First-principles data

## KSnSb in P63mc, electrons
HSE06 + spin-orbit coupling results
absolute Seebeck coefficient S(T = 300 K) at doping level N = 1e+18 cm⁻³: -488 μV/K
absolute Seebeck coefficient S(T = 300 K) at doping level N = 1e+19 cm⁻³: -293 μV/K
absolute Seebeck coefficient S(T = 300 K) at doping level N = 1e+20 cm⁻³: -122 μV/K
absolute Seebeck coefficient S(T = 300 K) at doping level N = 1e+21 cm⁻³: -33 μV/K

## K₃BaCu₇S₆ in C2/m
r2SCAN + spin-orbit coupling results
remark: The undoped crystal's own electrons and holes change the coefficient by 10 μV/K or more up to 10¹⁸ per cm³ at 300 K, up to 10¹⁹ at 600 K and up to 10²⁰ at 900 K, and the second set's often at heavier doping and lower temperature too. Those values, of which some even have their sign reversed, hang on the gap, and on giving electrons and holes the same relaxation time. r2SCAN usually makes a gap too narrow. HSE06 gives these bands a gap of 1.12 eV
relaxation-time-normalized electrical conductivity of the undoped crystal at 300 K: 0.0071 ×10¹⁸ per Ω m s
relaxation-time-normalized electrical conductivity of the undoped crystal at 600 K: 0.38 ×10¹⁸ per Ω m s
relaxation-time-normalized electrical conductivity of the undoped crystal at 900 K: 1.7 ×10¹⁸ per Ω m s

## barium manganese niobate in P3̄m1
r2SCAN+U results
single-axis rms displacement u_rms (Ba, 0 K): 0.037 Å
single-axis rms displacement u_rms (Mn, 0 K): 0.042 Å
single-axis rms displacement u_rms (Nb, 0 K): 0.031 Å
single-axis rms displacement u_rms (O, 0 K): 0.061 Å

## Ge(PO4)F in Pnma
r²SCAN results
single-axis rms displacement u_rms (Ge, 298 K): 0.061 Å
single-axis rms displacement u_rms (P, 298 K): 0.060 Å
single-axis rms displacement u_rms (O, 298 K): 0.087 Å
single-axis rms displacement u_rms (F, 298 K): 0.089 Å

## Ag2GaAlTe4 in I-4
r2SCAN+rVV10 and r2SCAN results
largest squared electromechanical coupling factor for thickness-shear vibration: 0.5 %
maximum effective transverse piezoelectric coefficient e31,f: 0.11 C m⁻²
maximum piezoelectric energy-harvesting figure of merit (FOM): 0.1 GPa

## anorthite (CaAl2Si2O8) in P-1
r²SCAN results
remark: without LO-TO splitting
maximum zone-center phonon frequency (no LO-TO splitting): 1162 cm-1

## CaRu₂As₂ in I4/mmm, electrons
r2SCAN + spin-orbit coupling results
remark: The undoped crystal's own electrons and holes change the coefficient by 10 μV/K or more up to 10²¹ per cm³ at 300 K, up to 10²¹ at 600 K and up to 10²¹ at 900 K, and the second set's often at heavier doping and lower temperature too. Those values hang on the overlap, and on giving electrons and holes the same relaxation time. r2SCAN can close a real gap. HSE06 gives these bands no gap
absolute Seebeck coefficient S(T = 600 K) at doping level N = 1e+18 cm⁻³: -3 μV/K
absolute Seebeck coefficient S(T = 600 K) at doping level N = 1e+19 cm⁻³: -3 μV/K
absolute Seebeck coefficient S(T = 600 K) at doping level N = 1e+20 cm⁻³: -3 μV/K
absolute Seebeck coefficient S(T = 600 K) at doping level N = 1e+21 cm⁻³: -2 μV/K

## selenium monosulfide in P1, at 300 K
r2SCAN+rVV10 results
median mean free path Λ of thermal energy carriers: 9.0 nm
median speed of heat-carrying phonons: 2.0 km s⁻¹
thermal-conductivity-weighted median phonon lifetime: 4.2 ps